Simulation summary

cubic diamond (C), V_C–Al_C, charge 0, spin 1/2, about Cs symmetry, nucleus: C with 3 C at 1.50 to 1.52 Å and 1 Al at 2.02 Å, 3.0 Å from the atom with the most spin, mean of 2 alike | r²SCAN on HSE06 geometries | spin density integrated over the atom's Voronoi cell: 0.019 electrons
hexagonal La2O3 (space group P-3m1), F on O's site next to Zr on La's site, charge -1, spin 1/2, on the O site with 6 La at a mean 2.73 Å, about C1 symmetry, nucleus: La with 6 O at 2.35 to 2.93 Å and 1 F at 2.77 Å, with the most spin | PBEsol on HSE06 geometries (remark: the cell is far too small for this state) | spin density integrated over the atom's Voronoi cell: 0.108 electrons
Si, Sn_Si–Se_Si, charge +1, spin 1/2, about C3v symmetry, nucleus: Si with 4 Si at 2.35 to 2.36 Å, 3.87 Å from the atom with the most spin, mean of 3 alike | HSE06 hybrid DFT (remark: probably depends on the cell's size) | spin density integrated over the atom's Voronoi cell: 0.007 electrons | site-projected net spin of s character (PAW sphere): 0.001 electrons | PAW-sphere p spin population of the atom: 0.001 electrons
ZrHfO4 (space group Pc), N_O–C_O, polar orthorhombic phase, Hf and Zr in alternate (001) planes, charge 0, spin 1/2, on the O site with 2 Hf and 2 Zr at a mean 2.19 Å and the O site with 2 Hf and 2 Zr at a mean 2.19 Å, about C1 symmetry, nucleus: C with 1 N at 1.43 Å, 2 Zr at 2.19 to 2.20 Å and 2 Hf at 2.38 to 2.60 Å, part of the defect and with the most spin | r²SCAN on HSE06 geometries | spin density integrated over the atom's Voronoi cell: 0.536 electrons